HISS gives interstitial H near the interface of GeO2 on Ge(001) (0.8 Å into the amorphous GeO2 from interface 1, bonded to 1 O at charge +1, bonded to 1 O at charge -1) (remark: one site in one model; includes a wider rearrangement of the stack; the H stays a proton, with its electrons on the stack's own atoms; the same calculation in HSE06 missed its lab check) a (+1/-1) charge transition level above the Ge VBM of 0.86 eV.
HISS gives N substituting for the Ge atom at a dangling-bond site (three Ge back bonds) near the Al<sub>2</sub>O<sub>3</sub>/Ge(001) interface (0.5 Å into the Ge from interface 2, the lower (001) face of Ge against Al2O3) (remark: one site in one model; one charge is only metastable; the same calculation in HSE06 missed its lab check) a (-1/-2) charge transition level above the Ge VBM of 0.98 eV.